Within DFT (PBEsol), SnGePb6 in Pmm2 (pressure: 1 GPa) is found to have an electronic density of states near the Fermi level (within about 0.2 eV) of 0.261 states/eV per atom. Sc3HfCo4 in Pmmm (+0.75% biaxial strain parallel to (001)) was studied in DFT (r2SCAN), where its electronic density of states near the Fermi level (within about 0.2 eV) equals 0.344 states/eV per atom, its spin polarization around the Fermi energy equals 41.26 % and its maximum atom-resolved spin moment equals 1.057 Bohr magnetons. PdAl3Bi3 in I4mm was studied in DFT (r2SCAN) (remark: doubtful), where its electronic density of states near the Fermi level (within about 0.2 eV) equals 0.498 states/eV per atom. TaRhAl5 in P4/mmm was studied in AM05, where its electronic density of states near the Fermi level (within about 0.2 eV) equals 0.459 states/eV per atom. tetragonal diplatinum silicide (+3.6% biaxial strain parallel to (100)) was studied in DFT (r2SCAN), where its electronic density of states near the Fermi level (within about 0.2 eV) equals 0.242 states/eV per atom, its average vF equals 11.50 10⁵ m/s, its energy difference ΔE with respect to the unstrained lattice equals 25.59 meV atom⁻¹ and its mean biaxial stress (tension positive) equals 6.596 GPa. Zr3VCN3 in P4/mmm (on the lattice of Zr3HfCN3) was studied in hybrid DFT (HSE06), where its electronic density of states near the Fermi level (within about 0.2 eV) equals 0.241 states/eV per atom, its spin polarization around the Fermi energy equals 35.28 % and its maximum atom-resolved spin moment equals 2.156 Bohr magnetons. Within WC, NbMoAuAl5 in Pmm2 is found to have an electronic density of states near the Fermi level (within about 0.2 eV) of 0.343 states/eV per atom. Within HSE12, CrOsCo4Al2 in R-3m is found to have an electronic density of states near the Fermi level (within about 0.2 eV) of 0.298 states/eV per atom, a spin polarization around the Fermi energy of -26.83 % and a maximum atom-resolved spin moment of 2.495 Bohr magnetons. Within DFT (LDA), MAX-phase niobium gallium carbide is found to have an electronic density of states near the Fermi level (within about 0.2 eV) of 0.440 states/eV per atom. β-tungsten diphosphide was studied in TM, where its electronic density of states near the Fermi level (within about 0.2 eV) equals 0.180 states/eV per atom. cobalt mononitride in P-6m2 was studied in WC, where its electronic density of states near the Fermi level (within about 0.2 eV) equals 1.079 states/eV per atom and its average vF equals 2.358 10⁵ m/s. Ba2InBi5 in I4mm (-2.4% uniaxial strain along [110]) was studied in rev-vdW-DF2, where its electronic density of states near the Fermi level (within about 0.2 eV) equals 0.556 states/eV per atom. Within DFT (r2SCAN), Mg3Pd2Zn in Cmmm (at the lattice parameters of Mg3Au2Zn) is found to have an electronic density of states near the Fermi level (within about 0.2 eV) of 0.305 states/eV per atom. Within vdW-DF3-opt2, TiRh in P4/mmm is found to have an electronic density of states near the Fermi level (within about 0.2 eV) of 1.259 states/eV per atom and an average vF of 3.491 10⁵ m/s. Within hybrid DFT (HSE06), MoP2 in Cmc21 (at 9 GPa) is found to have an electronic density of states near the Fermi level (within about 0.2 eV) of 0.110 states/eV per atom. Within LDA (VWN), ScRhAuSn in I-4m2 is found to have an electronic density of states near the Fermi level (within about 0.2 eV) of 0.623 states/eV per atom and an average vF of 3.592 10⁵ m/s. YCo2Ge2 in I4/mmm was studied in hybrid DFT (HSE06), where its electronic density of states near the Fermi level (within about 0.2 eV) equals 0.232 states/eV per atom. Within DFT (r2SCAN), Nb6GaPt in Pm-3 is found to have an electronic density of states near the Fermi level (within about 0.2 eV) of 1.411 states/eV per atom. Within DFT (r2SCAN), CaScS2 in R-3m is found to have an electronic density of states near the Fermi level (within about 0.2 eV) of 0.418 states/eV per atom, an average vF of 5.190 10⁵ m/s, a modulus of rigidity (Hill average) of 57.09 GPa, a Young's modulus (Voigt–Reuss–Hill average) of 138.9 GPa, a second-order elastic constant C11 of 152.5 GPa and a second-order elastic constant C12 of 38.31 GPa. Within DFT (r2SCAN), YAu2Sn2 in P4/nmm (at the lattice parameters of YCu2Sn2) is found to have an electronic density of states near the Fermi level (within about 0.2 eV) of 0.324 states/eV per atom. TaNbV2O6 in R3 was studied in v2-sregTM, where its electronic density of states near the Fermi level (within about 0.2 eV) equals 0.320 states/eV per atom, its spin polarization around the Fermi energy equals -45.82 % and its maximum atom-resolved spin moment equals 1.861 Bohr magnetons. Within DFT (PBEsol), TaWRuNi5 in Amm2 is found to have an electronic density of states near the Fermi level (within about 0.2 eV) of 0.675 states/eV per atom. Ti2Pt3 in Cmcm was studied in DFT (r2SCAN), where its electronic density of states near the Fermi level (within about 0.2 eV) equals 0.578 states/eV per atom. Ta4VW5 in P4/mmm was studied in hybrid DFT (HSE06), where its electronic density of states near the Fermi level (within about 0.2 eV) equals 0.643 states/eV per atom. Mg2Y3Sn in P-3m1 was studied in hybrid DFT (HSE06), where its electronic density of states near the Fermi level (within about 0.2 eV) equals 0.434 states/eV per atom. SnSeTe in C2/m (+0.5% biaxial strain parallel to (100)) was studied in DFT (PBEsol) (remark: doubtful: the average over energy may be far from the value at the Fermi level itself, and can even change the other way), where its electronic density of states near the Fermi level (within about 0.2 eV) equals 0.448 states/eV per atom. Mo2WPd3AlGe2 in Pm (at the lattice parameters of Mo2WCo3AlGe2) was studied in r2SCAN+rVV10, where its electronic density of states near the Fermi level (within about 0.2 eV) equals 0.593 states/eV per atom. Within r2SCAN+SOC, ScIrPdB2 in I-4m2 (at the lattice parameters of ScIrCoB2) is found to have an electronic density of states near the Fermi level (within about 0.2 eV) of 0.289 states/eV per atom. Within OFR2, Pt8Ge in I4/mmm is found to have an electronic density of states near the Fermi level (within about 0.2 eV) of 1.031 states/eV per atom. Within MS-B86bl, TiRh7 in Fm-3m (+2% biaxial strain in the (110) plane, other dimensions held) (remark: doubtful: the k-mesh, or the interpolation on it, may be too coarse) is found to have an electronic density of states near the Fermi level (within about 0.2 eV) of 0.888 states/eV per atom. Within DFT (LDA), Ru4ZnGa5 in P4/mmm is found to have an electronic density of states near the Fermi level (within about 0.2 eV) of 0.575 states/eV per atom. Within SCAN, NiAgCu2 in P2/m is found to have an electronic density of states near the Fermi level (within about 0.2 eV) of 0.487 states/eV per atom and an average vF of 5.281 10⁵ m/s.